RhSbAs (P21/c): theory against experiment

Band gap. Measurements give 0.4 eV (ceramic, 300 to 500 K, approximate thermal gap, sintered sample, resistivity vs temperature). Calculations give 0.74 eV with G0W0 with spin-orbit coupling, 0.55 eV with HSE06, with r²SCAN's spin-orbit correction, 0.59 eV with DFT-HSE06, 0.84 eV with evGW0, 0.41 eV with DFT-r2SCAN, 0.75 eV with r²SCANh, 0.42 eV with r²SCAN+rVV10 and 0.77 eV with G0W0@r²SCAN, by G0W0, as the ionisation rates use it.

Density. Experiment gives 8.55 g/cm³ (arsenopyrite, 298 K). Calculations give 8.49 g/cm³ with r²SCAN+rVV10, 8.51 g/cm³ with r²SCANh and 8.41 g/cm³ with DFT-r2SCAN.